DFT results

## gas-phase dissociation Si(O)HMe⁺ → Si(O)Me⁺ + H
ωB97M-V//ωB97X-D3(BJ) results
remark: not checked against measurements; the ion is at best metastable
ΔE_diss(0 K): 1.81 eV

## reaction BiOF⁺(g) → BiF(g) + O⁺(g)
ωB97M-V//ωB97X-D3(BJ) results
remark: not checked against measurements
ΔE_diss(0 K): 7.42 eV

## gas-phase dissociation TiCp(NMe2)⁻ → Ti(NMe2) + Cp⁻
ωB97M-V//ωB97X-D3(BJ) results
remark: not checked against measurements; a ground state's spin is unsure; more diffuse functions might bind the anion more
ΔE_diss(0 K): 2.61 eV

## unimolecular decomposition SO2Cl2⁻ → O + SOCl2⁻ in vacuum
ωB97M-V//ωB97X-D3(BJ) results
remark: not checked against measurements
ΔE_diss(0 K): 4.26 eV

## the gas-phase dissociation GeBr⁻ → Ge⁻ + Br
ωB97M-V//ωB97X-D3(BJ) results
remark: not checked against measurements
ΔE_diss(0 K): 3.59 eV

## gas-phase dissociation Si(vinyl)F2⁺ → SiF2 + C2H3⁺
ωB97M-V//ωB97X-D3(BJ) results
remark: not checked against measurements
ΔE_diss(0 K): 3.06 eV

## gas-phase dissociation CH2=CMeCOOMe⁻ → CH3C(CH2)CO + OCH3⁻, parent molecule: methyl methacrylate
ωB97M-V//ωB97X-D3(BJ) results
remark: not checked against measurements; the ion is at best metastable
ΔE_diss(0 K): 2.55 eV

## gas-phase dissociation BCl2(NEtMe)⁻ → BCl2⁻ + NEtMe
ωB97M-V//ωB97X-D3(BJ) results
remark: not checked against measurements; the ion is at best metastable; a dipole-bound anion wouldn't show in this basis
ΔE_diss(0 K): 3.22 eV

## the gas-phase dissociation Ta(OEt)⁺ → Ta⁺ + OEt
ωB97M-V//ωB97X-D3(BJ) results
remark: not checked against measurements; a ground state's spin is unsure; an atom's spin-orbit lowering may be too small; a structure keeps a stray imaginary mode
ΔE_diss(0 K): 5.36 eV

## gas-phase dissociation HfCp2H⁻ → HfCp2 + H⁻
ωB97M-V//ωB97X-D3(BJ) results
remark: not checked against measurements; a ground state's spin is unsure; more diffuse functions might bind the anion more
ΔE_diss(0 K): 2.78 eV

## fragmentation of gaseous GeOF2⁺ to GeF2⁺ and a neutral O atom
ωB97M-V//ωB97X-D3(BJ) results
remark: not checked against measurements; unsure, as CCSD(T) disagrees
ΔE_diss(0 K): 2.89 eV

## gas-phase dissociation Zr(OiPr)4⁻ → Zr(OiPr)3⁻ + OiPr
ωB97M-V//ωB97X-D3(BJ) results
remark: not checked against measurements; the ion is at best metastable
ΔE_diss(0 K): 4.24 eV

## the gas-phase dissociation Zn(OEt)⁺ → Zn + OEt⁺ (rearranged)
ωB97M-V//ωB97X-D3(BJ) results
remark: not checked against measurements; the ion is at best metastable
ΔE_diss(0 K): -0.81 eV

## the gas-phase dissociation Fe(C4H6)(CO)2⁻ → Fe(CO)2⁻ + 1,3-C4H6, ligand: butadiene
ωB97M-V//ωB97X-D3(BJ) results
remark: not checked against measurements; a ground state's spin is unsure; spin-contaminated
ΔE_diss(0 K): 2.53 eV

## gas-phase dissociation HfF4(SMe2)⁻ (in loosely held pieces) → HfF4⁻ + Me2S
ωB97M-V//ωB97X-D3(BJ) results
remark: not checked against measurements
ΔE_diss(0 K): 1.06 eV

## gas-phase dissociation InCl2(OPh)⁻ → InCl(OPh) + Cl⁻
ωB97M-V//ωB97X-D3(BJ) results
remark: not checked against measurements
ΔE_diss(0 K): 2.60 eV

## gas-phase dissociation AlCl3(py)⁺ → AlCl2(py)⁺ + Cl, py: pyridine
ωB97M-V//ωB97X-D3(BJ) results
remark: not checked against measurements
ΔE_diss(0 K): 1.04 eV

## reaction SiCl2(NH2)⁺(g) → SiCl(NH2)(g) + Cl⁺(g)
ωB97M-V//ωB97X-D3(BJ) results
remark: not checked against measurements
ΔE_diss(0 K): 8.69 eV

## gas-phase dissociation SnMe3(Me-amd)⁺ → SnMe2(Me-amd)⁺ + CH3, Me-amd: N,N'-dimethylacetamidinato
ωB97M-V//ωB97X-D3(BJ) results
remark: not checked against measurements
ΔE_diss(0 K): 0.58 eV

## the gas-phase dissociation Si(CF3)F⁻ → SiF⁻ + CF3
ωB97M-V//ωB97X-D3(BJ) results
remark: not checked against measurements
ΔE_diss(0 K): 3.67 eV

## gas-phase dissociation GaMe2F⁺ → GaMeF⁺ + CH3
ωB97M-V//ωB97X-D3(BJ) results
remark: not checked against measurements
ΔE_diss(0 K): 0.89 eV

## gas-phase dissociation Pt(MeCp)Me3⁺ → PtMe3 + MeCp⁺
ωB97M-V//ωB97X-D3(BJ) results
remark: not checked against measurements; a ground state's spin is unsure
ΔE_diss(0 K): 3.72 eV

## gas-phase dissociation TiCl3(SMe)⁻ → TiCl2(SMe)⁻ + Cl
ωB97M-V//ωB97X-D3(BJ) results
remark: not checked against measurements; unsure, as CCSD(T) disagrees
ΔE_diss(0 K): 4.71 eV

## gas-phase dissociation Si(iBu)Cl3⁻ → Si(iBu)Cl2 + Cl⁻
ωB97M-V//ωB97X-D3(BJ) results
remark: not checked against measurements
ΔE_diss(0 K): 1.55 eV